{"compound": "SnSe", "system": "isolated sheet", "method": "MS2", "ionization potential (IP) [eV]": 4.77}
{"compound": "ReVSe2S2", "system": "isolated sheet, +0.5% in-plane uniaxial strain perpendicular to the shortest lattice vector", "method": "GGA-PBE", "remark": "doubtful", "ionization potential (IP) [eV]": 5.34}
{"compound": "ReVS4", "system": "isolated sheet, using the MoReS4 cell parameters", "method": "GGA-PBEsol", "ionization potential (IP) [eV]": 5.68}
{"compound": "Ge2SSe", "system": "isolated sheet, both in-plane lattice constants changed by +2%", "method": "GGA-PBE", "remark": "doubtful", "ionization potential (IP) [eV]": 4.66}
{"compound": "HfSn3Se6S2", "system": "sheet", "method": "GGA-PBEsol", "ionization potential (IP) [eV]": 6.08}
{"compound": "Bi3SbTe6", "system": "isolated sheet", "method": "optB86b-vdW", "ionization potential (IP) [eV]": 5.38}
{"compound": "ZnSnSe2", "system": "isolated sheet", "method": "HSE06@PBE", "remark": "doubtful", "ionization potential (IP) [eV]": 5.87}
{"compound": "Sn2AsPCl2", "system": "sheet", "method": "r²SCAN+SOC", "remark": "doubtful", "ionization potential (IP) [eV]": 5.99}
{"compound": "GaInSSe", "system": "isolated sheet, both in-plane lattice constants changed by -0.5%", "method": "LDA", "remark": "doubtful", "ionization potential (IP) [eV]": 5.78}
{"compound": "ZrHfS4", "system": "isolated sheet, both in-plane lattice constants changed by +6%", "method": "r²SCAN", "ionization potential (IP) [eV]": 6.92}
{"compound": "GaIn3Te2Se2", "system": "isolated sheet, -1% in-plane uniaxial strain perpendicular to the shortest lattice vector", "method": "HSE", "remark": "doubtful", "ionization potential (IP) [eV]": 6.10}
{"compound": "InBi2SbTe6", "system": "isolated sheet, both in-plane lattice constants changed by +0.5%", "method": "rSCAN", "remark": "doubtful", "ionization potential (IP) [eV]": 5.40}